Task: estimate the PBE result for rock-salt strontium monosulfide(110) surface (12.7 Å slab).
Answer: surface energy 0.8 J/m2

Task: estimate the LAK result for a Pb substitutional on Sb (site 1 of 2) in GeSb2S4 (R3m) (substitution level 1/8) (remark: doubtful: it includes the strain energy of another functional's geometry).
Answer: substitution energy -0.9 eV

Q: What does r2SCAN+D3(BJ) give for a Hf substitutional on Ca in CsCl-type CaTl (Pm-3m) (12.5% Hf-doped) (remark: doubtful)?
A: The density of states within about 0.4 eV of the Fermi level is 0.490 states/eV per atom.

Task: estimate the r2SCAN result for Sr2HfRuO6 (I4/m).
Answer: calculated band gap 0.0 eV

Task: estimate the PBEsol result for the (0001) surface of Li2MgPb (P63/mmc) (8.6 Å film).
Answer: mean distance to the nearest neighbour 2.843 Å, distance between the film's outermost nuclei 6.689 Å and shortest distance between two atoms 2.798 Å

Task: estimate the r2SCAN result for beta-carborundum (remark: doubtful: it includes the strain energy of another functional's geometry).
Answer: formation energy -0.4 eV/atom
In experiments on it, the formation enthalpy is -64 kJ/mol, or -0.332 eV/atom (3C).

Q: What does PET-MAD-S 1.6 (machine-learned potential) give for InGaNAs (P3m1)?
A: The formation energy is -0.2 eV/atom.

Q: What does LDA give for a neutral Ge-on-Se antisite in a sheet of GeSb2SeTe3 (28-atom cell) (remark: doubtful)?
A: The work function is 5.3 eV.

Task: estimate the RPBE result for GaAlNP(11-20) surface (P3m1) (3.5 Å slab).
Answer: ionization potential 5.5 eV

Q: What does HSEsol give for neutral Cd on the Mg site in MgCdS2 (P3m1) (cell size N_atoms = 36)?
A: The calculated widest gap near the Fermi level is 2.910 eV and the calculated gap between filled and empty levels is 2.910 eV.

Q: What does PBEsol give for Mg2ZnCd3O6 (Cm)?
A: The electron effective mass is 0.15 m_e.

Task: estimate the PBE result for sodium yttrium oxide (R-3m).
Answer: formation energy -2.8 eV/atom